Computed values

PBEsol run on Pt3Ni3Mg2 in Pmmm finished: polycrystalline longitudinal sound velocity = 4.756 km/s, transverse acoustic velocity vT in polycrystalline form = 2.516 km/s, θD from elastic constants = 352.5 K